Simulation summary

formula & symmetry & system & functional & remark & S (900 K, doping 1e+18 cm⁻³) [μV K⁻¹] & S (900 K, doping 1e+19 cm⁻³) [μV K⁻¹] & S (900 K, doping 1e+20 cm⁻³) [μV K⁻¹] & S (900 K, doping 1e+21 cm⁻³) [μV K⁻¹] \\
\hline
HoNiBi & F-43m & holes & r²SCAN+SOC & The undoped crystal's own electrons and holes change the coefficient by 10 μV/K or more up to 10¹⁸ per cm³ at 300 K, up to 10¹⁹ at 600 K and up to 10²⁰ at 900 K, and the second set's often at heavier doping and lower temperature too. Those values, of which some even have their sign reversed, hang on the gap, and on giving electrons and holes the same relaxation time. In the DFT code and without spin-orbit coupling, HSE06 gives these bands a gap of 0.30 eV & -13 & 17 & 155 & 81 \\